First-principles data

GeSiS4 [P21/c]; r²SCAN+rVV10; hole self-trapping energy: 0.12 eV; depth of the self-trapped hole's level: 0.77 eV
rhombohedral GaZnPS [R3m, #160]; r2SCAN meta-GGA (remark: no self-trapped carrier was found); hole self-trapping energy: 0.00 eV
2H delafossite AlAuO2; r2SCAN meta-GGA (remark: no self-trapped carrier was found); hole self-trapping energy: 0.00 eV
RbY2CuS4 [Cmcm]; r²SCAN+rVV10 (remark: no self-trapped carrier was found); hole self-trapping energy: 0.00 eV
tetragonal SrLiN [P42/mmc, #131]; r2SCAN meta-GGA (remark: no self-trapped carrier was found); hole self-trapping energy: 0.00 eV
orthorhombic Zn2MgS3 [Cmc21, #36]; r2SCAN meta-GGA (remark: no self-trapped carrier was found); hole self-trapping energy: 0.00 eV
orthorhombic NbCu2NaS4 [Ama2, #40]; r2SCAN meta-GGA (remark: no self-trapped carrier was found); hole self-trapping energy: 0.00 eV
Sc2MgSe4 spinel; r²SCAN+rVV10 (remark: no self-trapped carrier was found); hole self-trapping energy: 0.00 eV